DFT results

When the reaction HfCl4 → HfCl4* (between the inhibitors) at a full inhibitor layer of p-toluidine (bound by toluidine → C7H8N* + ½ H2; 4.0 per nm²), less one molecule per cell, on Cu(111) (clean surface) (1.48 nm² cell) is calculated with rev-vdW-DF2//r²SCAN+rVV10 (remark: not checked against measurements; the inhibitors move aside, over an unknown barrier; the top may be a constrained point on the way into the layer), the ΔE‡ relative to the separated reactants is 0.25 eV and the activation energy from the adsorbed state is 0.68 eV.
When the reaction C7H15F3NSi* → CH2* + C6H13F3NSi* at a full inhibitor layer of (dimethylamino)dimethyl(3,3,3-trifluoropropyl)silane (bound by SiMe2(C2H4CF3)(NMe2) → SiC7H15NF3* + ½ H2; 1.9 per nm²) on Ru(0001) (clean surface) (1.57 nm² cell) is calculated with transition-state theory on optB88-vdW//r²SCAN+rVV10 (remark: r2SCAN+rVV10 missed its lab check on layers' densities and losses; faster ways of decomposing weren't searched; the product can fall back, so it assumes a further step that takes 1 s; the products may lie far above their lowest places; with estimated vibrations), the lg(r_net / s⁻¹) per site, competing pathways excluded, T = 150 °C is 2.9, the lg(r_net / s⁻¹) per site, competing pathways excluded, T = 250 °C is 2.2, the lg(r_net / s⁻¹) per site, competing pathways excluded, T = 350 °C is 1.7 and the lg(r_net / s⁻¹) per site, competing pathways excluded, T = 450 °C is 1.4.
We ran transition-state theory on rev-vdW-DF2//r²SCAN+rVV10 on the reaction O-H* + HfCpCl3 → O-Hf(C5H5)Cl2* + HCl (HfCpCl3 = trichloro(cyclopentadienyl)hafnium) at a full inhibitor layer of acetylacetone (enol) (bound by Hacac + OH* → C5H7O2* + H2O; 3.3 per nm²) on amorphous HfO₂ surface bearing 6.7 OH groups per nm² (1.19 nm² cell, gas at 10 Pa) (remark: not checked against measurements; a surface atom is drawn up, over an unknown barrier; an unconfirmed saddle; one patch of a glass that a learned potential made; with estimated vibrations) and found that its log10(k/s⁻¹) from the adsorbed state at 250 °C is -7.1.
When the reaction C8H10N* + H2 → PhNMe2 + H* at a full inhibitor layer of N,N-dimethylaniline (bound by PhNMe2 → C8H10N* + ½ H2; 2.0 per nm²) on bare W(110) (1.48 nm² cell, gas at 10 Pa) is calculated with transition-state theory on optB88-vdW//r²SCAN+rVV10 (remark: r2SCAN+rVV10 missed its lab check on layers' densities and losses), the Arrhenius activation energy for reaction from the adsorbed state (250 °C) is 0.56 eV, the log10(k/s⁻¹) from the adsorbed state at 250 °C is 4.5 and the base-10 logarithm of the reactive sticking coefficient, 250 °C is -11.7.
When MoCl5 adsorbed on a full inhibitor layer of pinacolborane (bound by HBpin + H* → BC6H12O2* + H2; 2.7 per nm²), less one molecule per cell, on amorphous Al2O3 with 7.2 OH per nm² (1.11 nm² cell) is calculated with optB88-vdW//r²SCAN+rVV10 (remark: not checked against measurements; includes a rearrangement of the surface; one patch of a glass that a learned potential made; the slab has a lower form), the molecular adsorption energy, E(surface + molecule) − E(surface) − E(molecule) is -1.40 eV.
When the reaction HfCl4 → HfCl3* + Cl* at a full inhibitor layer of (dimethylamino)trimethylsilane (bound by SiMe3(NMe2) → SiC3H9* + C2H6N*; 1.1 per nm²) on (110)-oriented Mo with a (2×1) superstructure of O in threefold hollows (one O per two surface Mo atoms) (1.82 nm² cell) is calculated with optB88-vdW//r²SCAN+rVV10 (remark: not checked against measurements), the reaction energy with the products still adsorbed, referenced to the separated reactants is -1.24 eV.
When the reaction Ru(PhEt)(Et-chd) → Ru(PhEt)* + Et-chd (Ru(PhEt)(Et-chd) = (1-ethyl-1,4-cyclohexadiene)(ethylbenzene)ruthenium) on amorphous SiO₂ with Si-bound CH₃ groups at an areal density of 4.1 nm⁻² (1.45 nm² cell) is calculated with optB88-vdW//r²SCAN+rVV10 (remark: r2SCAN+rVV10 missed its lab check on barriers; a lower path may exist; from a constrained structure, not a true saddle; may include the release of crowding strain; one patch of a glass that a learned potential made; the slab may have a lower form), the activation energy from the adsorbed state is 2.85 eV and the ΔE‡ relative to the separated reactants is 1.85 eV.
We ran transition-state theory on optB88-vdW//r²SCAN+rVV10 on MoF6 adsorbed on amorphous InGaZnO₄ surface bearing 6.9 OH groups per nm² (1.16 nm² cell) (remark: not checked against measurements; a lower, reacted state exists; includes a rearrangement of the surface; one patch of a glass that a learned potential made; the slab has a lower form) and found that its Arrhenius E_des for intact molecular desorption at 250 °C is 1.88 eV, its log10 of the rate coefficient for molecular desorption in s⁻¹ at 150 °C is -4.5, its log10 of the rate coefficient for molecular desorption in s⁻¹ at 250 °C is -0.2, its log10 of the rate coefficient for molecular desorption in s⁻¹ at 350 °C is 2.7 and its log10 of the rate coefficient for molecular desorption in s⁻¹ at 450 °C is 4.7.
We ran transition-state theory on rev-vdW-DF2//r²SCAN+rVV10 on bis(ethylcyclopentadienyl)ruthenium adsorbed on a full inhibitor layer of acetic acid (bound by AcOH + OH* → C2H3O2* + H2O; 4.1 per nm²), less one molecule per cell, on amorphous MoO₃ with an OH density of 4.1 nm⁻², as a model of native Mo oxide (1.46 nm² cell, gas at 10 Pa) (remark: not checked against measurements; a structure isn't fully relaxed; one patch of a glass that a learned potential made; the reference layer relaxed to a lower form; with estimated vibrations) and found that its log₁₀ of the equilibrium fractional surface coverage of the undissociated molecule at 250 °C, reactions excluded is -8.8.
When the reaction MoO2(acac)2 → MoO(acac)2* + O* (MoO2(acac)2 = bis(acetylacetonato)dioxomolybdenum) on Pt(111) (clean surface) (1.67 nm² cell) is calculated with r²SCAN+rVV10 (remark: not checked against measurements), the reaction energy with the products still adsorbed, referenced to the separated reactants is -1.93 eV.
When methoxo(methyl)bis(methylcyclopentadienyl)hafnium adsorbed on a-Si₃N₄ with 4.3 F/nm² and 4.3 NH/nm² (1.16 nm² cell) is calculated with HSE06-D3(BJ)//r²SCAN+rVV10 (remark: not checked against measurements; one patch of a glass that a learned potential made; the slab has a lower form), the molecular adsorption energy, E(surface + molecule) − E(surface) − E(molecule) is -1.18 eV.
When the reaction Si-H* + Hf(MeCp)2Me(OMe) → Si-Hf(MeCp)2Me* + MeOH (Hf(MeCp)2Me(OMe) = methoxo(methyl)bis(methylcyclopentadienyl)hafnium) on Si(110), with one H on each top Si atom (1.25 nm² cell) is calculated with ωB97M-V//r²SCAN+rVV10 (remark: not checked against measurements), the reaction energy with the products still adsorbed, referenced to the separated reactants is 1.18 eV, the reaction energy to the fully separated products, referenced to the separated reactants is 1.59 eV, the reaction energy from the separated reactants to the separated products, with the surface annealed is 1.16 eV and the energy cost of desorbing the volatile by-product is 0.42 eV.